Simulation summary

Calculations on Co2Ni in C2/m with r²SCAN yield a smallest cobalt–cobalt separation d_min of 2.45 Å and a minimum cobalt–nickel bond distance d_min of 2.46 Å.
With r²SCAN, we obtain for α-cesium pentaborate a minimum boron–oxygen bond distance d_min of 1.35 Å and a minimum cesium–oxygen bond distance d_min of 3.05 Å.